Simulation summary

[r²SCAN] La2Ni3PdAu3 (space group Cm): calculated band gap = 0.00 eV